{"compound": "SrCoPd", "space_group": "Imma", "method": "r²SCAN", "volume [Å³ per atom]": 19.3}
{"compound": "Y4MnCoSi4", "space_group": "#11", "method": "r²SCAN", "maximum local magnetic moment [μ_B]": 3.49, "saturation magnetic polarisation J_s [T]": 0.00, "magnitude of the spin polarisation of the Fermi-level density of states [%]": 0.00, "energy change from FM to the most stable non-FM ordering [meV per magnetic atom]": -41}
{"compound": "SrInRuO5", "space_group": "#12", "method": "r²SCAN", "volume [Å³ per atom]": 12.9}
{"compound": "Li2PmTl", "space_group": "#225", "method": "r2SCAN+rVV10", "shear elastic modulus [GPa]": 35.7, "tensile modulus [GPa]": 85.3}
{"compound": "YNb3O6", "space_group": "#189", "method": "r²SCAN", "crystal density [g/cc]": 6.02, "signed distance to the hull of all other phases (positive above) [meV/atom]": -26, "cohesive energy E_c [eV per atom]": 7.04}
{"compound": "CeVO4", "space_group": "P21/c", "method": "r²SCAN", "shear elastic modulus [GPa]": 45, "tensile modulus [GPa]": 117}
{"compound": "YNb2Al4", "space_group": "#139", "method": "r²SCAN", "E_form [eV per atom]": -0.48}
{"compound": "InSn3Sb", "space_group": "#74", "system": "(1 0 0) surface plane", "method": "r2SCAN+rVV10", "surface energy per unit area [J/m²]": 0.64}
{"compound": "CuIr2O6", "space_group": "#136", "method": "r2SCAN+U+rVV10", "magnetization M [μ_B/atom]": 0.00}
{"compound": "In7P5S3", "space_group": "#160", "system": "(11-20) surface plane", "method": "r2SCAN+rVV10", "surface energy per unit area [J/m²]": 0.76}
{"compound": "InNbF8", "space_group": "#14", "method": "r2SCAN+rVV10", "E_form [eV per atom]": -3.11}
{"compound": "K2ThSb2", "space_group": "#72", "system": "treated as non-magnetic", "method": "r2SCAN+rVV10", "E_form [eV per atom]": -0.59}
{"compound": "BiFe12O19", "space_group": "Ama2", "method": "r2SCAN+U", "crystal density [g/cc]": 5.59, "signed distance to the hull of all other phases (positive above) [meV/atom]": 35, "DOS(E_F) [per eV per atom]": 0.26}
{"compound": "ordered Cs1.5Rb0.5PbSn", "space_group": "#5", "method": "HSE06 with spin-orbit coupling", "conduction-band-edge spin splitting calculated with HSE06 [meV]": 0.000, "HSE06 linear spin-splitting constant α_CBM [eV Å]": 0.14, "proportion of Rashba-type spin texture at the CB edge calculated with HSE06 [%]": 22, "uniaxial spin fraction at the CB edge (HSE06) [%]": 88, "overall uniaxial spin fraction at the conduction band minimum in HSE06 [%]": 88, "ΔE_valley (VBM, HSE06) [meV]": 0.000}
{"compound": "Sr2AuCdSnBi", "space_group": "#156", "system": "(0001) surface plane", "method": "r2SCAN+rVV10", "surface energy per unit area [J/m²]": 0.83}
{"compound": "HgCd3Te4", "space_group": "I-42m", "method": "r2SCAN+rVV10", "volume [Å³ per atom]": 34.7}
{"compound": "BaMgSbBr", "space_group": "#129", "method": "HSE06", "computed E_g (direct) [eV]": 1.53, "computed band gap in the presence of spin-orbit coupling [eV]": 1.33}
{"compound": "LaY2P3", "space_group": "#194", "method": "r2SCAN+rVV10", "magnetization M [μ_B/atom]": 0.00}
{"compound": "B2AsP", "space_group": "#122", "method": "r²SCAN", "magnetization M [μ_B/atom]": 0.00}
{"compound": "As2TeS2", "space_group": "#127", "method": "r2SCAN+rVV10", "volume [Å³ per atom]": 24.0}
{"compound": "NiGaS2", "space_group": "P-3m1", "system": "double counting: fixed, bands: pbesol, kelvin: 600", "method": "PBEsol+DMFT at 600 K with a fixed double counting", "spectral weight on magnetic ions normalised to the total at the poorer edge of the DMFT energy gap, assigned 0 if there is no gap or a broad band sets it [%]": 0.00}
{"compound": "Sc2CrMoN5", "space_group": "#12", "method": "r²SCAN", "maximum local magnetic moment [μ_B]": 2.30, "saturation magnetic polarisation J_s [T]": 0.00, "magnitude of the spin polarisation of the Fermi-level density of states [%]": 0.00, "energy change from FM to the most stable non-FM ordering [meV per magnetic atom]": -107}
{"compound": "chalcopyrite MgSnAs2", "method": "r2SCAN+rVV10", "E_form [eV per atom]": -0.40}
{"compound": "C15 NbCo2", "space_group": "Fd-3m", "method": "r²SCAN", "maximum local magnetic moment [μ_B]": 1.60, "saturation magnetic polarisation J_s [T]": 1.00, "magnitude of the spin polarisation of the Fermi-level density of states [%]": 4, "energy change from FM to the most stable non-FM ordering [meV per magnetic atom]": 67}
{"compound": "FeTiO3F", "space_group": "#76", "measured": "FeTiO3F (rutile, P42/mnm): density 4.39 g/cm³ (X-ray density, X-ray cell)", "method": "r2SCAN+U", "crystal density [g/cc]": 4.37, "signed distance to the hull of all other phases (positive above) [meV/atom]": 20}
{"compound": "Mo3Te5", "space_group": "#194", "method": "r2SCAN+rVV10", "maximum local magnetic moment [μ_B]": 0.51, "saturation magnetic polarisation J_s [T]": 0.00, "magnitude of the spin polarisation of the Fermi-level density of states [%]": 0.00, "energy change from FM to the most stable non-FM ordering [meV per magnetic atom]": -6}
{"compound": "CuHgPCl", "space_group": "#14", "method": "r2SCAN+rVV10", "computed E_g (direct) [eV]": 1.28}
{"compound": "BiVO3", "space_group": "#14", "method": "r2SCAN+U", "maximum local magnetic moment [μ_B]": 1.54, "saturation magnetic polarisation J_s [T]": 0.00, "energy change from FM to the most stable non-FM ordering [meV per magnetic atom]": -0.9}
{"compound": "cobalt orthosilicate (Co2SiO4)", "space_group": "#122", "measured": "Co2SiO4 (olivine, Pnma): formation enthalpy -2.0906 eV/atom (298.15 K)", "method": "r²SCAN", "E_form [eV per atom]": -1.92}
{"compound": "Al2TiS4", "space_group": "#91", "system": "treated as non-magnetic", "method": "r2SCAN+rVV10", "volume [Å³ per atom]": 17.9}
{"compound": "Bi2MnSnS6", "space_group": "#12", "method": "r²SCAN", "maximum local magnetic moment [μ_B]": 4.35, "saturation magnetic polarisation J_s [T]": 0.00, "energy change from FM to the most stable non-FM ordering [meV per magnetic atom]": -12}
{"compound": "barium zirconium borate (BaZr(BO3)2)", "space_group": "#167", "method": "DD-r2SCANH with spin-orbit coupling", "computed band gap [eV]": 7.75}